{"formula": "free film of non-polar orthorhombic (Pbcn) HfO2", "case": "with water at a chemical potential of -1.0 eV from a free molecule's energy at 0 K, from bulk and surface energies alone", "xc": "one-shot HSE06 on r2SCAN+rVV10 orbitals and geometries", "remark": "the same calculation in r2SCAN+rVV10 missed its lab check; rough under about 2 nm", "thickness below which it is more stable than the monoclinic (P21/c) phase (at that phase's density) [nm]": 0.99}